DFT results

When orthorhombic Sn2CuPt [Pnnm, orthorhombic] (+1.5% biaxial strain in the (001) plane) is calculated with PET-OMAD-S (machine-learned potential), the energy relative to the unstrained cell is 4.014 meV/atom and the mean in-plane stress, positive in tension is 2.242 GPa. When orthorhombic TaScSr2O6 [Amm2, orthorhombic] (+5.4% shear strain between [001] and [100]) is calculated with SevenNet-l3i5 (machine-learned potential), the energy relative to the unstrained cell is 8.151 meV/atom and the shear stress is 3.534 GPa. When CoV2RuO6 [R3] (+2% biaxial strain in the (0001) plane, other dimensions held) is calculated with MACE-MPA-0 (machine-learned potential), the energy relative to the unstrained cell is 9.689 meV/atom and the mean in-plane stress, positive in tension is 6.969 GPa. When SiO2 [P6222] (+1.2% biaxial strain in the (10-10) plane) is calculated with non-SCC DFTB (tight binding), the energy relative to the unstrained cell is 2.507 meV/atom and the mean in-plane stress, positive in tension is 2.587 GPa. When hexagonal ZnK6S4 [P63mc, hexagonal] (+0.75% uniaxial strain along [11-20]) is calculated with MACE-MPA-0 (machine-learned potential), the energy relative to the unstrained cell is 0.166 meV/atom and the uniaxial stress, positive in tension is 0.240 GPa. When zinc-blende boron nitride (-3% uniaxial strain along [111]) is calculated with DFT (PBEsol), the energy relative to the unstrained cell is 17.96 meV/atom and the uniaxial stress, positive in tension is -32.05 GPa. When wurtzite indium mononitride [P63mc, hexagonal] (+2% biaxial strain in the (0001) plane) is calculated with PBE0 (remark: doubtful: it includes the strain energy of another functional's geometry), the energy relative to the unstrained cell is 7.899 meV/atom. We ran PBEsol+D3 on orthorhombic InAlAsBi [Pmm2, orthorhombic] (-3% biaxial strain in the (100) plane) and found that its energy relative to the unstrained cell is 16.18 meV/atom and its mean in-plane stress, positive in tension is -2.896 GPa. We ran MACE-MPA-0 (machine-learned potential) on hexagonal Co9Rh2Ir [P-62m, hexagonal] (+2.25% biaxial strain in the (0001) plane, other dimensions held) and found that its energy relative to the unstrained cell is 19.38 meV/atom and its mean in-plane stress, positive in tension is 10.79 GPa. We ran DFT-LDA on monoclinic SnSi5 [C2/m, monoclinic] (+1.5% biaxial strain in the (100) plane) and found that its energy relative to the unstrained cell is 5.406 meV/atom and its mean in-plane stress, positive in tension is 2.620 GPa. When monoclinic In2GeSiO7 [Cm, monoclinic] (+1.2% biaxial strain in the (010) plane) is calculated with DFT (PBE), the energy relative to the unstrained cell is 1.948 meV/atom and the mean in-plane stress, positive in tension is 2.223 GPa. When Sc5In3N8 [Pmm2] (+2.4% uniaxial strain along [010]) is calculated with PET-OMat-S (machine-learned potential), the energy relative to the unstrained cell is 4.491 meV/atom and the uniaxial stress, positive in tension is 4.804 GPa.